Simulation summary

[revPBE] KNaH2S2 (space group Pm, no. 6): reciprocal of the direction-averaged inverse hole effective mass = 1.103 m₀
[GGA-PBEsol] SnAl2SiO6 (space group R3, no. 146): reciprocal of the direction-averaged inverse hole effective mass = 1.723 m₀
[GGA-PBE] CsCu3S2 (space group P-3m1), -4.5% uniaxial strain along [1-100], other dimensions held: reciprocal of the direction-averaged inverse hole effective mass = 0.651 m₀, strain-induced change in total energy = 7.002 meV/atom, tension-positive uniaxial stress = -1.721 GPa
[RPBE] YSc2Ga2N5 (space group R3m, no. 160), constrained to the YSc2In2N5 lattice: reciprocal of the direction-averaged inverse hole effective mass = 0.634 m₀